Calculated properties

With r2SCAN+rVV10, we obtain for HgEu2SrSe4 (No. 65) (remark: the magnetic order is undecided) a total magnetic moment per atom of 1.73 μB/atom.

With DFT-r2SCAN, we obtain for V2BeB2 (P4/mbm) a total magnetic moment per atom of 0.00 μB/atom.

Calculations on VGa2Se4 (No. 164) with r2SCAN+rVV10 yield a total magnetic moment per atom of 0.00 μB/atom.

Calculations on Bi2Ba4S (No. 122) with DFT-PBE yield a total magnetic moment per atom of 0.00 μB/atom.